Calculated properties

monoclinic ZrO2 (P21/c), substitutional vanadium on the zirconium site, charge state -2, total spin 3/2, approximate point group C1 by r²SCAN on HSE06 geometries → net spin on all the O atoms 0.26 electrons, net spin on all the V atoms 2.61 electrons, net spin on all the Zr atoms 0.13 electrons
amorphous In-Ga-O with In:Ga = 2:1, O atom (neighbours In at 2.02 Å (which has 5 O), In at 2.05 Å (5 O), In at 2.19 Å (6 O); 2.14 Å from the defect) at an O vacancy (charge +2; the missing O was bonded to 4 In; nearest metals In at 2.3 Å, In at 2.3 Å, In at 2.5 Å, In at 2.7 Å and Ga at 3.8 Å) by r²SCAN ΔSCF (remark: not checked against measurements; a learned potential made the glass; without the cell's charged background, about 0.2 eV higher per unit of positive charge) → core-level O 1s binding-energy shift (relative to its element's mean in the defect-free film) -0.37 eV
gaseous SF5Br, name: bromopentafluorosulfur by binary-encounter-Bethe (BEB) theory on G0W0 levels//ωB97X-D3(BJ) (remark: this method missed its lab check) → peak total electron-impact ionization cross section 11.8 Å²
inward diffusion of C at the Al/Ru-terminated RuAl(110) surface, 1.3 C atoms/nm², from its most stable site up to 2.15 Å deep to that 2.15 to 4.3 Å deep by BEEF-vdW + harmonic transition-state theory on rescaled rev-vdW-DF2 geometries and vibrations (remark: not checked against measurements) → log10 of the rate constant in s⁻¹ (200 °C) -3.0, log10 of the rate constant in s⁻¹ (300 °C) -0.2, log10 of the rate constant in s⁻¹ (400 °C) 1.8
gaseous SiHMeCl, name: chlorohydrido(methyl)silicon by G0W0@ωB97X-D3(BJ)//ωB97X-D3(BJ) (remark: not checked against measurements) → binding energy of occupied level 1 (counted from the highest, with levels of like energy grouped) 8.6 eV, binding energy of occupied level 2 (counted from the highest, with levels of like energy grouped) 11.5 eV, binding energy of occupied level 3 (counted from the highest, with levels of like energy grouped) 12.1 eV, binding energy of occupied level 4 (counted from the highest, with levels of like energy grouped) 12.4 eV, binding energy of occupied level 5 (counted from the highest, with levels of like energy grouped) 13.0 eV, binding energy of occupied level 6 (counted from the highest, with levels of like energy grouped) 13.3 eV
wurtzite GaN (P63mc), Cd on Ga's site next to interstitial H, charge 0, atom: Cd with 4 N at 2.16 to 2.36 Å, part of the defect by HSE06 ΔSCF on r²SCAN geometries (remark: such values missed their lab check, which had only other elements) → core-level Cd 3d binding-energy shift (relative to Cd on Ga's site at charge -1) 1.02 eV
F adsorbed on clean Pd(111), coverage 3.8 nm⁻², reaction HF(g) → F(surface) + 1/2 H2(g), in-plane supercell area: 0.79 nm2 by RPBE//r²SCAN+rVV10 (remark: r2SCAN+rVV10 missed its lab check; its electronic state is in doubt; r2SCAN+rVV10's magnetism here may be an artefact) → mean reaction energy (from zero up to this coverage) 0.92 eV
amorphous In-Ga-Zn-O (In:Ga:Zn = 3:1:1), O atom (bonded to 3 In; 3.76 Å from the defect) at interstitial H (charge -1; as H on metal; nearest metals Zn at 1.6 Å, Ga at 1.8 Å, In at 3.1 Å, In at 3.3 Å and In at 3.3 Å) by LAK on r²SCAN geometries (remark: such values missed their lab check; a learned potential made the glass; usually not the lowest form at this charge) → quadrupole coupling C_Q of ¹⁷O 5.21 MHz
regular Ge-Ge bond near the nitrided GeO2/Ge(001) interface, layer: amorphous GeO2, distance from interface 2: 0.1 Å, bonded atoms: 3 Ge + 1 O by HISS (remark: one site in one model; one charge is only metastable; the same calculation in HSE06 missed its lab check) → transition level above valence band of Ge (0/-2) 1.64 eV
the reaction CC(O)CCHO* + O* → CC(O)CCO* + OH* on Ir(100) by harmonic transition-state theory on optB88-vdW//rev-vdW-DF2 (remark: the same calculation in rev-vdW-DF2 missed its lab check on barriers; a much lower path may exist) → log10 of the forward rate constant in s⁻¹ (200 °C, per site at unit coverages) 0.0, log10 of the forward rate constant in s⁻¹ (300 °C, per site at unit coverages) 2.5, log10 of the forward rate constant in s⁻¹ (400 °C, per site at unit coverages) 4.2, log10 of the backward rate constant in s⁻¹ (300 °C, per site at unit coverages) 2.5
hexagonal La2O3 (P-3m1), (F_O + N_O) complex, charge -1, spin 1/2, on the O site with 6 La at a mean 2.73 Å and the O site with 4 La at a mean 2.39 Å, about Cs symmetry, nucleus: N with 4 La at 2.30 to 2.40 Å, part of the defect, 4.63 Å from the atom with the most spin by r²SCAN on HSE06 geometries (remark: this charge is never the stable one; the defect's images may have set the spin's place) → quadrupole coupling eQVzz/h of ¹⁴N 0.82 MHz, net spin on the atom (in its Voronoi cell) 0.056 electrons
Langmuir–Hinshelwood step H2O* + I* → HI* + OH* on the (321) surface of Mo precovered with 6.3 I per nm², periodic surface cell of 1.11 square nanometres by r²SCAN+rVV10//rev-vdW-DF2 (remark: the same calculation in rev-vdW-DF2 missed its lab check on clean surfaces' barriers) → activation barrier from the separately adsorbed reactants 1.59 eV, energy of the transition state less that on the clean surface, both relative to the gas 1.82 eV
the reaction Mo(N(CH3)2)4* + H* → Mo(N(CH3)2)3* + HN(CH3)2* on Si-terminated Mo5Si3(110) by rev-vdW-DF2 (remark: a lower path, on which other bonds change too, may exist; a much lower path may exist) → Mo-N distance in the transition state (breaking bond) 2.30 Å, N-H distance in the transition state (forming bond) 1.62 Å, magnitude of the transition state's imaginary frequency (rigid slab) 805 cm-1, net Bader charge on the adsorbate in the transition state -0.57 e, zero-point correction to the forward barrier -0.04 eV
Si-site Al at the coincidence heterointerface of CoSi2(111) (Si termination) with TaN(0001) (WC prototype, N termination), optimal segregation site, A = 0.86 nm² per solute, coincidence lattice of 7:12 surface meshes, azimuthal rotation 10.9°, TaN strained by -2.2% and -2.2% by r²SCAN (remark: an idealized interface, with no sites tried inside the TaN; a lower structure may exist; the clean interface may be only metastable) → shortest Al-N distance from the solute 1.83 Å, shortest Al-Co distance from the solute 2.31 Å, Bader charge of the Al solute 2.42 e, Hirshfeld magnetic moment of the Al solute 0.00 μB, Voronoi volume of the Al solute 10.2 Å³
α-quartz SiO2(10-10) with 7.6 vicinal silanols per 100 Å², etch step (*O)SiF3 + HF(g) → *OH + SiF4(g) (HF breaking the last Si-O back bond, with a neighbouring group of the surface as the proton's relay; once the site has reacted with 2 HF), lateral cell size: 1.31 nm² by HSE06-D3(BJ)//r²SCAN+rVV10 → calculated gap of the thin slab with its surface states (before the step) 7.29 eV, highest occupied level of the slab (before the step, relative to vacuum) -9.28 eV, lowest unoccupied level of the slab (before the step, relative to vacuum) -2.00 eV
CH3CH(CH3)CH3(ads) on Ni2Al3(10-11) with Al termination by rev-vdW-DF2 (remark: this method missed its lab check on binding energies) → harmonic free energy of adsorption at 10 Pa (200 °C) 0.69 eV, harmonic free energy of adsorption at 10 Pa (300 °C) 0.90 eV, harmonic free energy of adsorption at 10 Pa (400 °C) 1.12 eV
Al2O3 film on the Ga-terminated GaAs(001) substrate, Ga atom (bonded to 1 O at 2.08 Å and 2 As at 2.62 to 2.66 Å; 0.0 Å from the defect's centre; 0.1 Å into the GaAs from the interface) at a Ga dangling bond (backed by two As and one O) (charge -1; 0.1 Å into the GaAs from the interface) in a stack by r²SCAN ΔSCF on HSE06 geometries (remark: atoms' shifts narrowly missed their lab check; one small model of the interface) → core-level Ga 2p binding-energy shift (relative to the same atom without the defect) -1.11 eV
gaseous VO, name: vanadium monoxide by binary-encounter-Bethe (BEB) theory on G0W0 levels//ωB97X-D3(BJ) (remark: not checked against measurements) → total electron-impact ionization cross section at 50 eV 5.92 Å², total electron-impact ionization cross section at 70 eV 6.24 Å², total electron-impact ionization cross section at 100 eV 6.18 Å², total electron-impact ionization cross section at 200 eV 5.18 Å², total electron-impact ionization cross section at 500 eV 3.23 Å², total electron-impact ionization cross section at 1000 eV 2.01 Å²
bcc W Σ9 (114)[1-10] symmetrical tilt grain boundary containing Cu, 1.17 solutes per nm² of boundary by RPBE (remark: the same calculation in r2SCAN missed its lab check) → segregation energy from its most stable site in bulk W (negative if bound) (most stable site) -1.02 eV
Ge-Ge bond cleavage by HF in the germanium cluster model Ge(OH)2F-GeH3 in water, 1 M etchant, 3 more waters treated explicitly, associative channel by ωB97M-V/SMD//B3LYP-D4 (remark: this method missed its lab check) → Gibbs energy of the reactant complex relative to the separated reactants (25 °C) 21.7 kJ/mol, Gibbs energy of the first transition state relative to the separated reactants (Ge-F forms and 2 H transfers, 25 °C) 51.3 kJ/mol, Gibbs energy of the first intermediate relative to the separated reactants (adduct, 25 °C) 15.6 kJ/mol, Gibbs energy of the second transition state relative to the separated reactants (Ge-Ge breaks and H transfer, 25 °C) 175.3 kJ/mol, Gibbs energy of the second intermediate relative to the separated reactants (with the bond broken and a new group on the center, 25 °C) 168.3 kJ/mol, Gibbs energy of the product complex relative to the separated reactants (25 °C) 22.0 kJ/mol
amorphous In-Zn-O with In:Zn = 2:1, O atom (neighbours In at 2.10 Å (which has 3 O), In at 2.10 Å (5 O), In at 2.24 Å (6 O); 2.3 Å from the defect) at an O vacancy (charge 0; the missing O was bonded to 4 In; nearest metals In at 1.4 Å, In at 2.0 Å, In at 2.4 Å, In at 2.8 Å and Zn at 3.7 Å) by r²SCAN (remark: such values missed their lab check; a learned potential made the glass) → quadrupole coupling C_Q of ¹⁷O 5.24 MHz, field-gradient asymmetry η 0.33
AlN, (Ga_Al + H_i) complex, charge 0, spin 1/2, about Cs symmetry, nucleus: N with 4 Al at 1.88 to 1.93 Å and 1 H at 2.11 Å, 2.11 Å from the atom with the most spin by r²SCAN on HSE06 geometries (remark: this charge is never the stable one) → quadrupole coupling eQVzz/h of ¹⁴N 0.18 MHz, net spin on the atom (in its Voronoi cell) 0.066 electrons
fluorinated α-Al2O3(0001) with 15.3 F/nm², reaction Al(CF3COO)2* + F* + CF3COOH(g) → Al(CF3COO)3* + HF(g) at a top Al atom (originally bonded to 3 O and 3 F), in-plane supercell area: 1.37 nm2 by HSE06-D3(BJ)//r²SCAN+rVV10 (remark: not checked against measurements; a state may be metastable) → reaction energy of the ligand's uptake -0.27 eV
the reaction Zr(cyclo[C(CH2)CHCHCHCH])(MeCp)* → Zr(MeCp)* + cyclo[C(CH2)CHCHCHCH]* on Al-terminated D023-ZrAl3(110) by RPBE//rev-vdW-DF2 (remark: this method puts whole depositions too far uphill) → reaction energy (each species adsorbed separately) -0.95 eV
6-fold site of α-AlF3(01-12), reaction Al* + 3 F* + NH3(g) → Al vacancy + AlF2(NH2)(g) + HF(g) at a top Al atom (originally bonded to 6 F), in-plane supercell area: 1.92 nm2 by ωB97M-V//r²SCAN+rVV10 (remark: r2SCAN+rVV10 missed its lab check on which materials etch) → overall reaction energy per atom removed 6.34 eV
Ti2CN (I41/amd), point defect Pt_N, ordered alloy by r²SCAN → Bader charge of Pt -1.19 e, magnetic moment of Pt 0 μB, relaxation volume 17.3 Å³, shortest Pt-Ti distance 2.38 Å, shortest Pt-C distance 3.04 Å, shortest Pt-N distance 3.06 Å
reaction Co(acac)2(g) + 2 SiH2I2(g) → CoSi2(s) + 3/2 CH3CCC(CH3)O(g) + 5/2 CO(g) + 5/2 H2(g) + 4 HI(g), acac: acetylacetonate by RPBE//rev-vdW-DF2 (remark: this method missed its lab check, putting depositions too far uphill) → electronic reaction energy 6.77 eV, reaction free energy with each gas at 1 bar (200 °C) 0.56 eV, reaction free energy with each gas at 1 bar (300 °C) -0.53 eV, reaction free energy with each gas at 1 bar (400 °C) -1.63 eV
amorphous In-Ga-Zn oxide (In:Ga:Zn = 3:2:1), In atom (bonded to 5 O; 2.68 Å from the defect) at interstitial H (charge -1; as H on metal; nearest metals In at 1.9 Å, In at 1.9 Å, Zn at 2.3 Å, In at 2.7 Å and Ga at 3.3 Å) by r²SCAN (remark: not checked against measurements; a learned potential made the glass; usually not the lowest form at this charge; without the cell's charged background, about 0.2 eV higher per unit of positive charge; with the core hole its sign may differ) → initial-state In 1s binding-energy shift (relative to its element's mean in the defect-free film) -0.17 eV, initial-state In 1s binding-energy shift (relative to the same atom without the defect) 0.00 eV
a single Co adatom on one layer of pseudomorphic Cu on Pt(111) by r²SCAN+rVV10 (remark: the added element's arrangement is assumed) → energy in the hcp hollow less that in the fcc hollow -0.027 eV
formation of [MnBr(H2O)5]⁺ from [Mn(H2O)6]²⁺ and Br⁻ in water with loss of H2O by PBE0-D3(BJ)/SMD//B3LYP-D4 with 12 explicit outer waters (remark: the same calculation in ωB97M-V/SMD missed its lab check; the method's mean absolute error on like measurements is 3.3 log units) → log10 of the binding constant at 25 °C 0.2
first intermediate in the aqueous cleavage of the Si-O bond of Si(CH3)(OH)2-OSiH3 (a cluster model of a low-k organosilicate) by water, 2 further explicit waters, in pure water, associative path; at this point: adduct by B3LYP-D4/C-PCM → Si-O distance (bond to the leaving group) 1.802 Å
formation of Si(OH)(OSiH3)2(OP(O)(OH)2) and CH4 from Si(OH)(CH3)(OSiH3)2 and H3PO4 in water, 1 M undissociated species in pure water, implicit solvent only by ωB97M-V/C-PCM//B3LYP-D4 (remark: checked against only a few measurements) → Gibbs energy of reaction at 25 °C -96.9 kJ/mol